DFT results

BEEF-vdW run on tetragonal Y₂SbTe (P4/mmm) (remark: doubtful) finished: near-Fermi-level density of states (DOS, window half-width ≈ 0.4 eV) = 0.393 states/eV per atom
DFT-LDA run on rhombohedral Ta₅Ga₂C₃ (R3̄m), substitutional silicon on the gallium site (SiGa), 1 in 8 finished: near-Fermi-level density of states (DOS, window half-width ≈ 0.4 eV) = 0.294 states/eV per atom
HSE06+D3(BJ) run on monoclinic PtTeSe₄ (C2/m), sheet, 2 layers finished: valence band maximum below the vacuum level = 5.46 eV
MGGAC run on beta-V₂O₅ (P2₁/m), substitutional selenium on the vanadium site (Se_V) (4-fold site), 1 in 8 finished: net spin magnetic moment per cell = 0.991 μ_B, largest atomic spin magnetic moment = 0.229 μ_B
r²SCAN+rVV10+SOC run on Hf2GaN (R-3m) finished: near-Fermi-level density of states (DOS, window half-width ≈ 0.4 eV) = 0.327 states/eV per atom
HISS run on MnSe2O5 (C2/c), (001) surface, 5.1 Å film finished: largest atomic spin magnetic moment = 4.437 μ_B
SOGGA run on tetragonal BaRuRhP₂ (I4̄m2), neutral phosphorus vacancy (VP), 25-atom cell finished: near-Fermi-level density of states (DOS, window half-width ≈ 0.4 eV) = 0.391 states/eV per atom
DFT (r2SCAN) run on monoclinic Ga₄Al₄N₇P (Cm) finished: lattice constant a = 21.73 angstrom, b-axis lattice constant = 3.230 angstrom, c lattice constant = 5.601 angstrom
DFT (r2SCAN) run on trigonal Ga₄P₃Sb (P3m1), neutral phosphorus vacancy (VP) (site 3 of 3), 32-atom cell finished: mean radial displacement of the defect's first coordination shell (positive outward) = -0.143 angstrom, largest displacement magnitude among host-lattice atoms = 0.488 angstrom
DFT (PBEsol) run on oP10-CrB₄, (001) slab, 8.5 Å film finished: magnetic moment per atom = 0.08 μ_B/atom
hybrid DFT (HSE06) run on rhombohedral Y₂LuAlO₆ (R3̄), neutral oxygen vacancy (VO), 30-atom cell, from the pure elements (remark: doubtful: it includes the strain energy of another functional's geometry) finished: defect formation enthalpy ΔHf = 6.70 eV
r²SCAN+D3(BJ) run on hexagonal IrCu₃ (P6₃/mmc), (101̄0) slab, 13.4 Å film finished: work function Φ = 5.11 eV
hybrid DFT (HSE06) run on rhombohedral RbZn₄P₃ (R3̄m), substitutional sulfur on the phosphorus site (SP) (4-fold site), 1 in 12 finished: theoretical highest occupied to lowest unoccupied eigenvalue gap = 0.000 eV
PBEsol+DMFT run on MnAgIn2S4 (I-42m) finished: largest screened d-shell local moment in the paramagnetic phase = 4.087 μ_B, largest instantaneous d-shell magnetic moment = 4.158 μ_B
MACE-MPA-0 (machine-learned potential) run on monoclinic Sn₈Bi₂AsP₃ (Pm) (remark: doubtful: it relaxed to a cell whose proportions differ from the given one's by over 8%) finished: bulk modulus K = 43 GPa
hybrid DFT (HSE06) run on hexagonal Ti₄AgC₃ (P6₃/mmc), substitutional copper on the silver site (CuAg), 25% Cu finished: near-Fermi-level density of states (DOS, window half-width ≈ 0.4 eV) = 0.331 states/eV per atom